With r²SCAN+rVV10, we obtain for the etch step (*Ge)2Ge(OH)2 + H2O(g) + NH3(g) → (*Ge)Ge(OH)3 + *GeH + NH3(g) (H2O breaking the Ge-Ge back bond, with NH3 as the proton's relay; once the site has reacted with 1 H2O) on Ge(100)-(2×1), with one H on each dimer atom (1.28 nm² cell) (remark: not checked against measurements) an E_coads (both molecules before reaction, negative when bound) of -1.04 eV, an E(separated products) − E(separated reactants) of 0.22 eV, an energy change on forming the adsorbed products from the separated reactants of -0.31 eV and a desorption energy of the gas-phase product of 0.53 eV.